First-principles data

[HSE06+D3] GePS [Pnna]: lattice thermal conductivity along the a axis at 300 K from the Boltzmann transport equation with HSE06 = 9.09 W m-1 K-1, κ_lat along the b axis at 300 K from the phonon Boltzmann equation in HSE06 = 10.27 W m-1 K-1, κL,c (300 K, BTE, HSE06) = 1.57 W m-1 K-1, proportion of heat-carrying phonon scattering due to 4-phonon interactions at 300 K (Peierls-Boltzmann equation, HSE06 hybrid functional) = 12.3 %, κph at 300 K along the most thermally conductive direction, from the BTE at the HSE06 level = 10.27 W m-1 K-1, Λ at κ_cum/κL = 0.5 (HSE06 phonon BTE, 300 K) = 58.9 nm